Computed values

## B-Lu codoped zincblende AlN with 4.17% and 4.17% of the cations replaced, respectively, fully relaxed, single Al44B2Lu2N48 SQS
r²SCAN+rVV10 results
remark: not checked against measurements
energy above the wurtzite phase: 53.7 meV per formula unit

## Zn0.67Mg0.33O in the sodium chloride structure with Na occupying 8.33% of the cation positions and 4.17% of the O positions left vacant to balance the charge, fully relaxed, single Zn28Mg16Na4O46 SQS
HSE06 on r²SCAN+rVV10 geometries results
remark: the same calculation in r2SCAN+rVV10 missed its lab check
energy above the wurtzite phase: 56.0 meV per formula unit

## rock salt Al0.75Sc0.25N with C on 2.08% of the anion sites and O on 2.08% of the anion sites, fully relaxed, single Al36Sc12CN46O SQS
LDA results
remark: the same calculation in r2SCAN+rVV10 missed its lab check
energy above the wurtzite phase: 63.1 meV per formula unit

## Sr/Sn co-substituted AlN in the layered hexagonal phase, kept flat, with cation-site fractions of 8.33% and 8.33%, respectively, fully relaxed, single Al40Sr4Sn4N48 SQS
LDA results
remark: not checked against measurements
energy above the wurtzite phase: 265.4 meV per formula unit

## rock salt Zn0.67Mg0.33O with Zr on 2.08% of the cation sites and compensating vacancies on 2.08% of the cation sites, stress-free, one quasi-random Zn30Mg16ZrO48 cell
GGA-PBEsol results
remark: the same calculation in r2SCAN+rVV10 missed its lab check
energy above the wurtzite phase: 37.9 meV per formula unit

## Ca/Ge co-substituted GaN in the layered hexagonal phase, kept flat, with cation-site fractions of 4.17% and 4.17%, respectively, fully relaxed, single Ga44Ca2Ge2N48 SQS
GGA-PBEsol results
remark: not checked against measurements
energy above the wurtzite phase: 438.3 meV per formula unit

## gallium-doped zinc blende Zn0.67Mg0.33O, 8.33% of cation sites, with vacancy compensation on 4.17% of cation sites, fully relaxed, single Zn26Mg16Ga4O48 SQS
HSE06 on r²SCAN+rVV10 geometries results
remark: not checked against measurements
energy above the wurtzite phase: 37.3 meV per formula unit

## Li/Hf co-substituted AlN in the layered hexagonal phase, kept flat, with cation-site fractions of 8.33% and 16.7%, respectively, fully relaxed, single Al36Hf8Li4N48 SQS
GGA-PBEsol results
remark: not checked against measurements
energy above the wurtzite phase: 67.1 meV per formula unit

## lanthanum-doped zinc blende Zn0.67Mg0.33O, 12.5% of cation sites, with vacancy compensation on 6.25% of cation sites, fully relaxed, single Zn23Mg16La6O48 SQS
LDA results
remark: not checked against measurements
energy above the wurtzite phase: 20.5 meV per formula unit

## nonpolar layered hexagonal Al0.75Sc0.25N with its layers held flat and silicon substituting for 4.17% of the cations and carbon for 4.17% of the anions, fully relaxed, single Al34Sc12Si2C2N46 SQS
r²SCAN results
remark: not checked against measurements
energy above the wurtzite phase: 151.7 meV per formula unit

## layered hexagonal ZnO, held flat, with Y substituted on 4.17% of cation sites and 2.08% of cation sites left vacant for charge compensation, fully relaxed, single Zn45Y2O48 SQS
r²SCAN results
remark: not checked against measurements
energy above the wurtzite phase: 122.1 meV per formula unit

## layered hexagonal (held flat) Zn0.67Mg0.33O with Ca on 16.7% of the cation sites, stress-free, one quasi-random Zn24Mg16Ca8O48 cell
r²SCAN results
remark: not checked against measurements
energy above the wurtzite phase: 23.8 meV per formula unit

## rocksalt-structured AlN with 12.5% of its cation sites taken by Zn and 12.5% by Ge, fully relaxed, single Al36Zn6Ge6N48 SQS
HSE06 on r²SCAN+rVV10 geometries results
remark: the same calculation in r2SCAN+rVV10 missed its lab check
energy above the wurtzite phase: 443.0 meV per formula unit

## rocksalt-structured Al0.67Sc0.33N with 4.17% of its cation sites taken by Ca and 4.17% by Hf, fully relaxed, single Al28Sc16Hf2Ca2N48 SQS
LDA results
remark: the same calculation in r2SCAN+rVV10 missed its lab check
energy above the wurtzite phase: -4.4 meV per formula unit

## rock salt GaN with As on 2.08% of the anion sites, Ga48N47As periodic cell, no epitaxial constraint, relaxed lattice
r²SCAN results
remark: the same calculation in r2SCAN+rVV10 missed its lab check
energy above the wurtzite phase: 975.0 meV per formula unit

## rocksalt-structured Al0.75Sc0.25N with 2.08% of its cation sites taken by Ca and 2.08% by Si, fully relaxed, single Al34Sc12SiCaN48 SQS
HSE06 on r²SCAN+rVV10 geometries results
remark: the same calculation in r2SCAN+rVV10 missed its lab check
energy above the wurtzite phase: 186.8 meV per formula unit